Ti incorporated on the Hf sublattice (Ti_Hf) in monoclinic hafnia (in the growth that favours it most) was studied in r2SCAN with HSE06 band edges (remark: further charges may be stable), where its formation energy with Fermi level in mid gap equals 0.44 eV.
Within r2SCAN+rVV10 with HSE06 band edges, the body-centered cubic Nb(100)/monoclinic BiVO4(010) interface (remark: this method failed a lab check: a barrier's change between two metals on one substrate) is found to have an electron barrier of 0.54 eV.
Within r2SCAN+U + spin-orbit coupling, TiGeO3 [I4/m] is found to have a undoped conductivity over relaxation time (a, 900 K) of 1.2e-05 ×10¹⁸ per Ω m s and a undoped conductivity over relaxation time (c, 900 K) of 3.6e-05 ×10¹⁸ per Ω m s.
La2PtCu [P21/m, #11] was studied in r2SCAN, where its field gradient Vzz (Pt) equals 19.0 ×10²¹ V/m² and its field gradient's asymmetry (Pt) equals 0.26.
Mn2N [Cmcm] was studied in r2SCAN, where its log moment slope with log volume equals 0.74 and its hydrostatic bulk modulus equals 116 GPa.
Within r2SCAN, YPtCuAl2 [I4mm, #107] is found to have a field gradient Vzz (Pt) of -5.92 ×10²¹ V/m² and a field gradient's asymmetry (Pt) of 0.00.
Within r2SCAN, BaYSi4N7 [P63mc, #186] is found to have a hole polaron mass of 4.6 m_e.
MnCu2Al3 [P4/mmm, #123] was studied in r2SCAN + spin-orbit coupling, where its magnetic anisotropy constant equals 0.22 MJ/m³, its magnetic anisotropy energy equals 0.11 meV per magnetic atom, its magnetic anisotropy field equals 1.3 T, its magnetic hardness parameter equals 1.23 and its bound on the energy product equals 37 kJ/m³.